{"compound": "cubic diamond (carbon)", "system": "(N_C–B_C) defect complex, charge -1, spin 1/2, about Cs symmetry, nucleus: B with 1 N at 1.52 Å and 3 C at 1.57 to 1.59 Å, part of the defect, 2.73 Å from the atom with the most spin", "method": "hybrid DFT (HSE06)", "remark": "in a test radical the isotropic part was over 25% off the all-electron value", "smallest-magnitude ¹¹B A-tensor principal component [MHz]": 0.04, "intermediate-magnitude principal value of the ¹¹B hyperfine tensor [MHz]": -3.75, "¹¹B hyperfine tensor eigenvalue of largest magnitude [MHz]": -4.63, "core-polarization contribution to the ¹¹B isotropic hyperfine coupling constant [MHz]": 0.64}
{"compound": "pristine Ru(0001)", "system": "C atom (bonded to 4 C; C-C 1.52 to 1.54 Å) of intact adsorbed 2,2,6,6-tetramethyl-3,5-heptanedione (enol), coverage 0.63 × 10¹⁴ cm⁻²", "method": "PBEsol ΔSCF on r2SCAN+rVV10 geometries", "remark": "not checked against measurements", "core-level C 1s binding-energy shift (relative to C bonded to 4 C in gaseous Hthd, 1.51, 1.53, 1.54 and 1.54 Å from its heavy neighbours, after adding the adsorbate-free surface's work function) [eV]": -0.63}